When the gas-phase reaction Si2H6 + HF → SiH2(SiH3)F + H2 is calculated with transition-state theory on ωB97M(2)//PBE0-D3(BJ) (remark: not checked against measurements; the barrier from the reactants' complex may be much higher), the base-10 logarithm of the per-molecule reaction rate in s⁻¹ at 200 °C and p(co-reactant) = 100 Pa is -11.2, the base-10 logarithm of the per-molecule reaction rate in s⁻¹ at 300 °C and p(co-reactant) = 100 Pa is -8.5 and the base-10 logarithm of the per-molecule reaction rate in s⁻¹ at 400 °C and p(co-reactant) = 100 Pa is -6.7.
When the gas-phase reaction SiMe(OMe)3 + H2O → Si(OH)(OMe)3 + CH4 is calculated with transition-state theory on CCSD(T)//PBE0-D3(BJ) (remark: not checked against measurements; the barrier from the reactants' complex may be much higher), the base-10 logarithm of the per-molecule reaction rate in s⁻¹ at 200 °C and p(co-reactant) = 100 Pa is -18.4, the base-10 logarithm of the per-molecule reaction rate in s⁻¹ at 300 °C and p(co-reactant) = 100 Pa is -14.9 and the base-10 logarithm of the per-molecule reaction rate in s⁻¹ at 400 °C and p(co-reactant) = 100 Pa is -12.5.
We ran transition-state theory on ωB97M-V//PBE0-D3(BJ) on the gas-phase reaction RhCp(chd) + H2 → RhH(chd) + CpH (chd: 1,3-cyclohexadiene) (remark: not checked against measurements; the saddle lies below the separated products; oxidative addition wasn't searched) and found that its base-10 logarithm of the per-molecule reaction rate in s⁻¹ at 200 °C and p(co-reactant) = 100 Pa is -15.4, its base-10 logarithm of the per-molecule reaction rate in s⁻¹ at 300 °C and p(co-reactant) = 100 Pa is -12.0 and its base-10 logarithm of the per-molecule reaction rate in s⁻¹ at 400 °C and p(co-reactant) = 100 Pa is -9.6.
When the gas-phase reaction AlEt2Cl + H2O → AlEt2(OH) + HCl is calculated with transition-state theory on PBE0-D3(BJ)//ωB97M-V (remark: not checked against measurements; the saddle lies below the separated products; the reactants first form a complex; the barrier from the reactants' complex may be much higher), the base-10 logarithm of the per-molecule reaction rate in s⁻¹ at 200 °C and p(co-reactant) = 100 Pa is 2.6, the base-10 logarithm of the per-molecule reaction rate in s⁻¹ at 300 °C and p(co-reactant) = 100 Pa is 2.6 and the base-10 logarithm of the per-molecule reaction rate in s⁻¹ at 400 °C and p(co-reactant) = 100 Pa is 2.6.